Calculated properties

At the PBEsol on HSE06 geometries level, the Ca_{Al}–Ge_{Al} center in wurtzite AlN (P6_3mc) (charge -1, spin 1/2, about C1 symmetry, nucleus: Al with 4 N at 1.81 to 1.92 Å, 3.28 Å from the atom with the most spin) (remark: this charge is never the stable one; the isotropic part lacks core polarization) shows an isotropic ²⁷Al hyperfine coupling a of 19.6 MHz and an axial ²⁷Al hyperfine coupling b (A∥ = a + 2b) of 1.46 MHz.

According to PBEsol on HSE06 geometries, the C_{O}–F_{O} center in alpha-Al2O3 (charge 0, spin 1/2, about C1 symmetry, nucleus: Al with 4 O at 1.79 to 1.98 Å and 1 C at 1.93 Å, 1.93 Å from the atom with the most spin) (remark: the isotropic part lacks core polarization) has an isotropic ²⁷Al hyperfine coupling a of 33.5 MHz and an axial ²⁷Al hyperfine coupling b (A∥ = a + 2b) of 4.42 MHz.